{"compound": "Ni(001)/P4mm-PbZr0.5Ti0.5O3(001)/Ni(001) junction in short circuit", "system": "16 cation planes thick, ending in (Zr,Ti)O2 below and PbO above, ordered alloy, fcc Ni strained to fit the film, single domain, polarized toward the top interface, planes counted from the interface that the polarization points away from", "method": "r²SCAN+rVV10", "remark": "not checked against measurements", "out-of-plane polar cation–anion displacement in cation layer 1 [Å]": 0.34, "out-of-plane polar cation–anion displacement in cation layer 2 [Å]": 0.43, "out-of-plane polar cation–anion displacement in cation layer 3 [Å]": 0.35, "out-of-plane polar cation–anion displacement in cation layer 4 [Å]": 0.46, "out-of-plane polar cation–anion displacement in cation layer 5 [Å]": 0.35, "out-of-plane polar cation–anion displacement in cation layer 6 [Å]": 0.47}
{"compound": "ferroelectric orthorhombic (Pca2_1) Hf0.5Zr0.5O2(001) sandwiched between short-circuited Si-terminated CoSi2(001) electrodes", "system": "8 cation planes thick, ordered alloy, fluorite-type CoSi2 strained to fit the film, abrupt single-domain model, polarization counted from cubic fluorite, with 1/2 O added and 1/2 H added for each outermost cation at its top interface, polarized away from the top interface, planes counted from the interface that the polarization points away from", "method": "r²SCAN+rVV10", "remark": "not checked against measurements; the electrode is strained by up to 5.1%; an electrode reconstructed", "out-of-plane polar cation–anion displacement in cation layer 1 [Å]": 0.17, "out-of-plane polar cation–anion displacement in cation layer 2 [Å]": 0.23, "out-of-plane polar cation–anion displacement in cation layer 3 [Å]": 0.25, "out-of-plane polar cation–anion displacement in cation layer 4 [Å]": 0.25, "out-of-plane polar cation–anion displacement in cation layer 5 [Å]": 0.25, "out-of-plane polar cation–anion displacement in cation layer 6 [Å]": 0.26}
{"compound": "(0001)-oriented wurtzite Al0.67Sc0.33N sandwiched between bottom Pt(111) and top W(110) in short circuit", "system": "8 cation planes thick, ordered alloy with zigzag chains of the rarer cation, fcc Pt and bcc W strained to fit the film, abrupt single-domain model, polarized toward the top interface, planes counted from the interface that the polarization points away from", "method": "r²SCAN+rVV10", "remark": "not checked against measurements; an electrode reconstructed", "out-of-plane polar cation–anion displacement in cation layer 1 [Å]": 0.42, "out-of-plane polar cation–anion displacement in cation layer 2 [Å]": 0.50, "out-of-plane polar cation–anion displacement in cation layer 3 [Å]": 0.49, "out-of-plane polar cation–anion displacement in cation layer 4 [Å]": 0.49, "out-of-plane polar cation–anion displacement in cation layer 5 [Å]": 0.49, "out-of-plane polar cation–anion displacement in cation layer 6 [Å]": 0.49}
{"compound": "wurtzite Al0.67Sc0.33N(0001) film sandwiched between two Mo(110) electrodes under short-circuit boundary conditions", "system": "8 cation planes thick, ordered alloy with zigzag chains of the rarer cation, bcc Mo strained to fit the film, abrupt single-domain model, with Ru in place of the metal of the electrode's first plane at its top interface, polarized toward the top interface, planes counted from the interface that the polarization points away from", "method": "r²SCAN+rVV10", "remark": "not checked against measurements; an electrode reconstructed", "out-of-plane polar cation–anion displacement in cation layer 1 [Å]": 0.54, "out-of-plane polar cation–anion displacement in cation layer 2 [Å]": 0.51, "out-of-plane polar cation–anion displacement in cation layer 3 [Å]": 0.51, "out-of-plane polar cation–anion displacement in cation layer 4 [Å]": 0.52, "out-of-plane polar cation–anion displacement in cation layer 5 [Å]": 0.52, "out-of-plane polar cation–anion displacement in cation layer 6 [Å]": 0.52}
{"compound": "(0001)-oriented wurtzite Al0.86B0.14N between short-circuited silicon-terminated NiSi2(111) electrodes", "system": "8 cation planes thick, ordered alloy with zigzag chains of the rarer cation, fluorite-type NiSi2 strained to fit the film, abrupt single-domain model, planes counted from the interface that the polarization points away from", "method": "r²SCAN+rVV10", "remark": "not checked against measurements; the electrode is strained by up to 5.8%; an electrode reconstructed", "out-of-plane polar cation–anion displacement in cation layer 1 [Å]": 0.54, "out-of-plane polar cation–anion displacement in cation layer 2 [Å]": 0.57, "out-of-plane polar cation–anion displacement in cation layer 3 [Å]": 0.57, "out-of-plane polar cation–anion displacement in cation layer 4 [Å]": 0.57, "out-of-plane polar cation–anion displacement in cation layer 5 [Å]": 0.57, "out-of-plane polar cation–anion displacement in cation layer 6 [Å]": 0.57}
{"compound": "a shorted capacitor of wurtzite Al0.86B0.14N (0001) between N-ended VN(111) electrodes", "system": "8 cation planes thick, ordered alloy with zigzag chains of the rarer cation, rock-salt VN strained to fit the film, single domain, planes counted from the interface that the polarization points away from", "method": "r²SCAN+rVV10", "remark": "not checked against measurements; an electrode reconstructed; an interface reacted", "out-of-plane polar cation–anion displacement in cation layer 1 [Å]": 0.54, "out-of-plane polar cation–anion displacement in cation layer 2 [Å]": 0.55, "out-of-plane polar cation–anion displacement in cation layer 3 [Å]": 0.55, "out-of-plane polar cation–anion displacement in cation layer 4 [Å]": 0.55, "out-of-plane polar cation–anion displacement in cation layer 5 [Å]": 0.55, "out-of-plane polar cation–anion displacement in cation layer 6 [Å]": 0.55}
{"compound": "wurtzite Al0.67Sc0.33N(0001) film sandwiched between two Rh(111) electrodes under short-circuit boundary conditions", "system": "8 cation planes thick, ordered alloy with zigzag chains of the rarer cation, fcc Rh strained to fit the film, abrupt single-domain model, polarized from bottom to top, with one N moved from the film's outermost layer into the electrode at the bottom interface, one per 83 Å², neutral cell, planes counted from the interface that the polarization points away from", "method": "r²SCAN+rVV10", "remark": "not checked against measurements", "out-of-plane polar cation–anion displacement in cation layer 1 [Å]": 0.43, "out-of-plane polar cation–anion displacement in cation layer 2 [Å]": 0.50, "out-of-plane polar cation–anion displacement in cation layer 3 [Å]": 0.51, "out-of-plane polar cation–anion displacement in cation layer 4 [Å]": 0.51, "out-of-plane polar cation–anion displacement in cation layer 5 [Å]": 0.51, "out-of-plane polar cation–anion displacement in cation layer 6 [Å]": 0.51}
{"compound": "a shorted capacitor of tetragonal (P4mm) PbTiO3 (001) between Rh(001) electrodes", "system": "16 cation planes thick, ending in TiO2 below and PbO above, fcc Rh strained to fit the film, abrupt single-domain model, polarized toward the top interface, planes counted from the interface that the polarization points away from", "method": "r²SCAN+rVV10", "remark": "not checked against measurements", "out-of-plane polar cation–anion displacement in cation layer 1 [Å]": 0.32, "out-of-plane polar cation–anion displacement in cation layer 2 [Å]": 0.45, "out-of-plane polar cation–anion displacement in cation layer 3 [Å]": 0.34, "out-of-plane polar cation–anion displacement in cation layer 4 [Å]": 0.47, "out-of-plane polar cation–anion displacement in cation layer 5 [Å]": 0.34, "out-of-plane polar cation–anion displacement in cation layer 6 [Å]": 0.47}